OsGa3 [P42/mnm] (+1.2% biaxial strain in the (001) plane) was studied in PET-OMat-S (machine-learned potential), where its volume equals 18.7 Å³/atom.

Within GGA-PBEsol, CuLa2Ca [P4mm, No. 99] is found to have a calculated band gap of 0.00 eV.